DFT results

crystal  case  method  mean distance to the nearest neighbour [Å]  height between the outermost atoms [Å]  distance from a replaced site to the nearest atom of the rest of the film [Å]
NiFe  (110) thin film, thickness ≈ 9 Å, indexed as {100} in the underlying cubic cell, Mn substituted for the outermost Fe  DFT (PBEsol)  2.445  7.346  2.496